{"compound": "intermetallic NiAl", "space_group": "Pm-3m", "system": "F randomly substituted for Ni, 12% of Ni sites, equivalent to 6.1 per 100 total lattice sites, no thermal vibrations, isotropic average", "method": "r2SCAN + Kubo-Greenwood on PBEsol geometries", "remark": "many defects may have changed form on relaxing", "residual resistivity ρ0 [μΩ-cm]": 62.9, "residual resistivity per unit defect concentration [μΩ cm per % of sites]": 10}